First-principles data

BEEF-vdW + harmonic transition-state theory on rescaled rev-vdW-DF2 geometries and vibrations gives outward fluorine transport at the (111)-oriented molybdenum surface (F_sub → F_ads at 1.9 atoms nm⁻², minimum-energy sites, subsurface site taken within the first 2.15 Å) (remark: not checked against measurements) a log10 of the rate constant in s⁻¹ (200 °C) of 5.3, a log10 of the rate constant in s⁻¹ (300 °C) of 6.6 and a log10 of the rate constant in s⁻¹ (400 °C) of 7.5.

BEEF-vdW + harmonic transition-state theory on rescaled rev-vdW-DF2 geometries and vibrations gives P diffusing inward at the Si-terminated C49-TiSi2(021) surface (axes a < c < b, 1.2 P atoms/nm², from its most stable site on the surface to that up to 2.37 Å deep) (remark: not checked against measurements; the real surface would probably be partly covered by its own adatoms; the saddle leads to a state with a displaced host atom) a log10 of the rate constant in s⁻¹ (200 °C) of -28.8, a log10 of the rate constant in s⁻¹ (300 °C) of -21.7 and a log10 of the rate constant in s⁻¹ (400 °C) of -16.7.

rev-vdW-DF2 + harmonic transition-state theory predicts that outward diffusion of P at the Si-terminated hexagonal MoSi2(10-11) surface (P_sub → P_ads at 1.4 atoms nm⁻², minimum-energy sites, subsurface site taken within the first 2.15 Å) (remark: not checked against measurements; a host atom moved far off its site; metastable, as a structure with a displaced host atom lies over 1 eV lower; the saddle leads to a state with a displaced host atom) has a log10 of the rate constant in s⁻¹ (200 °C) of 5.5, a log10 of the rate constant in s⁻¹ (300 °C) of 6.8 and a log10 of the rate constant in s⁻¹ (400 °C) of 7.7.

transition-state theory on r2SCAN+rVV10 gives the reaction Hf-O + H2 → Hf-H + H-O of one molecule with one Hf-O bond in HfAl2O5 with an amorphous structure (one representative scissile bond (2 Å), attacked Hf centre bound to 7 O, leaving-group O bound to 1 Al and 2 Hf at 103° and 121° to the scissile bond) (remark: not checked against measurements; a learned potential made the glass; may be several orders of magnitude too high; the search is unsure in glasses with a metal; includes the molecule's move from another atom, where it may react more easily; the attacked bond doesn't fully break; no tunnelling or back reaction) a log10 of the rate constant in s⁻¹ (once the molecule is beside the bond, 25 °C) of -11.0.

BEEF-vdW + harmonic transition-state theory on rescaled rev-vdW-DF2 geometries and vibrations gives inward diffusion of F at the Ni/Si-terminated NiSi(111) surface (axes b < a < c, 1.3 F atoms/nm², from its most stable site on the surface to that up to 2.15 Å deep) (remark: not checked against measurements; a whole plane shifted sideways, so it may depend on the slab's size; the saddle leads to a state with a displaced host atom) a log10 of the rate constant in s⁻¹ (200 °C) of -24.9, a log10 of the rate constant in s⁻¹ (300 °C) of -18.2 and a log10 of the rate constant in s⁻¹ (400 °C) of -13.6.